Task: estimate the r²SCAN result for V2GaBiO8 (P-3m1, No. 164).
Answer: pressure derivative of the band gap 11.1 meV/GPa, calculated derivative of the band gap with respect to ln V -1.27 eV and bulk modulus 115 GPa

Q: What does r²SCAN give for Sc2K2As2O (I4/mmm, No. 139)?
A: The pressure derivative of the band gap is -15.1 meV/GPa, the calculated derivative of the band gap with respect to ln V is 0.55 eV, the calculated dE_g^dir/d ln V is 1.03 eV and the bulk modulus is 36.7 GPa.

Q: What does r²SCAN give for K2ZrSi3O9 (P63/m)?
A: The pressure derivative of the band gap is 83.5 meV/GPa, the calculated derivative of the band gap with respect to ln V is -5.61 eV, the calculated dE_g^dir/d ln V is -4.56 eV and the bulk modulus is 67.3 GPa.

Q: What does r²SCAN give for TiBaSiO5 (C2/c, No. 15)?
A: The pressure derivative of the band gap is 24.3 meV/GPa, the calculated derivative of the band gap with respect to ln V is -3.38 eV, the calculated dE_g^dir/d ln V is -3.55 eV and the bulk modulus is 139 GPa.